{"formula": "amorphous 10:1:1 indium-gallium-zinc oxide", "case": "In atom (bonded to 7 O; to 6 O without the defect; 2.40 Å from the defect) at interstitial H (charge -1; as a hydroxyl; nearest metals Ga at 2.4 Å, In at 2.4 Å, Zn at 2.6 Å, In at 2.8 Å and In at 3.1 Å)", "xc": "r²SCAN", "remark": "such values missed their lab check, which had only other elements; a learned potential made the glass; metals trap two of the electrons, and in HSE06 such forms are almost never as stable as charge +1; includes a lasting rearrangement of the glass", "¹¹⁵In quadrupolar coupling constant C_Q [MHz]": 95, "η (EFG)": 0.78}
{"formula": "amorphous 4:2:3 indium-gallium-zinc oxide", "case": "In atom (with a share of the trapped electrons; neighbours O at 2.08, 2.11 and 2.13 Å; nearest metal Zn at 2.63 Å; 3.43 Å from the defect) at interstitial H (charge -1; as a hydroxyl; nearest metals Zn at 2.3 Å, Zn at 2.3 Å, Zn at 2.5 Å, In at 2.7 Å and In at 3.1 Å)", "xc": "r²SCAN", "remark": "such values missed their lab check, which had only other elements; a learned potential made the glass; it may ionize in a larger cell; metals trap two of the electrons, and in HSE06 such forms are almost never as stable as charge +1", "¹¹⁵In quadrupolar coupling constant C_Q [MHz]": 168, "η (EFG)": 0.73}